DFT results

Crystal	Symmetry	System	Theory	Density of states within about 0.4 eV of the Fermi level [states/eV per atom]
HfPd4In3	I4/mmm, No. 139	neutral palladium antisite on the hafnium site, 32-atom cell	vdW-DF-cx	0.367
Pt2BiTe3	P-3m1, No. 164	neutral tellurium antisite on the bismuth site, 36-atom cell	r2SCAN-L	0.410